rSCAN run on dipotassium hexachloroplatinate [P4/mnc, tetragonal] (remark: doubtful) finished: electron effective mass = 0.74 m_e
GGA-PBEsol run on Ca4As2BrI [R-3m] finished: electron effective mass = 0.42 m_e
optPBE-vdW run on Tl2SnH5F [I4mm, tetragonal] (remark: doubtful) finished: electron effective mass = 0.52 m_e
GGA-PBEsol run on Be2HgSSe2 [Cmc2_1, orthorhombic] finished: electron effective mass = 0.24 m_e
TASK run on CsPo [Pbam] finished: electron effective mass = 1.21 m_e
GGA-PBEsol run on Os2As2TeSe [P-1] (remark: doubtful) finished: electron effective mass = 0.56 m_e
LDA run on SrBi2S4 [Cmcm] finished: electron effective mass = 0.21 m_e
r²SCAN run on KTlI2 [R-3m], at 6 GPa finished: electron effective mass = 0.66 m_e
r²SCAN run on CuFeBr2I2 [P1, triclinic], +1% equibiaxial strain in (010) finished: electron effective mass = 5.40 m_e
GGA-PBEsol run on Mg2Hf7O16 [R-3, rhombohedral] finished: electron effective mass = 0.72 m_e
HSE run on AuSbO2 [R-3m] finished: electron effective mass = 0.46 m_e
HSE run on Cs2NaCoC6N6 [Fm-3m], +3.6% biaxial strain in the (001) plane, other dimensions held (remark: doubtful) finished: electron effective mass = 5.93 m_e
LDA run on digallium tetrabromide [C2/m, monoclinic], at 3 GPa finished: electron effective mass = 0.27 m_e
r²SCAN run on BaSiO3 [R-3m], -1.5% biaxial strain in the (0001) plane finished: electron effective mass = 0.43 m_e
HLE16 run on boron nitride [P-6m2, hexagonal], +1% axial strain in the [1-100] direction (remark: doubtful) finished: electron effective mass = 1.43 m_e
HSE06+D3 run on ordered Ga0.875Al0.125S [P3m1, trigonal], +2% biaxial strain in (0001), no Poisson relaxation finished: electron effective mass = 0.65 m_e
GLLB-SC run on BeP2 [P21/c], -0.5% biaxial strain in the (010) plane (remark: doubtful) finished: electron effective mass = 0.44 m_e
GGA-PBEsol run on ordered Ga0.75Al0.25P0.25As0.75 [Pmm2, orthorhombic] finished: electron effective mass = 0.07 m_e
rev-vdW-DF2 run on SrBr2 [R-3m] finished: electron effective mass = 0.33 m_e
AM05 run on tetragonal calcium titanium trioxide perovskite (remark: doubtful) finished: electron effective mass = 0.75 m_e
GGA-PBEsol run on alpha′-digallium trisulfide [Cc, monoclinic], +3.6% biaxial strain in (001), no Poisson relaxation finished: electron effective mass = 0.25 m_e
GGA-PBEsol run on NaAlZr2O6 [Pmm2] finished: electron effective mass = 0.49 m_e
r²SCAN+rVV10 run on GeH3BCl5NSi [P2_1/m, monoclinic], at 1 GPa finished: electron effective mass = 2.34 m_e
r²SCAN run on RbAlSbH [P6_3mc, hexagonal] finished: electron effective mass = 0.36 m_e
WC run on ordered W0.5Mo0.5S1.5Se0.5, freestanding sheet, -2% in-plane uniaxial strain perpendicular to the shortest lattice vector (remark: doubtful) finished: electron effective mass = 0.44 m_e
GLLB-SC run on S [P3221] finished: electron effective mass = 1.05 m_e
GGA-PBEsol run on Cd2InSbO6 [R3], +0.75% uniaxial strain along [0001] finished: electron effective mass = 0.15 m_e
HSE run on KMgBiI6 [P312, trigonal], +1.5% equibiaxial strain in (0001) (remark: doubtful) finished: electron effective mass = 1.08 m_e
r²SCAN+rVV10 run on Sb4SSe3Te2 [R3m], -2% biaxial strain in the (0001) plane (remark: doubtful) finished: electron effective mass = 0.17 m_e
HSE06+D3(BJ) run on ordered AlSe0.5S0.5 [P2_1/m, monoclinic] (remark: doubtful) finished: electron effective mass = 0.44 m_e
GGA-PBEsol run on Na2SnCl4I2 [I4/mmm, tetragonal] finished: electron effective mass = 0.33 m_e
HISS run on C6H12N2O8 [P-1, triclinic] finished: electron effective mass = 5.18 m_e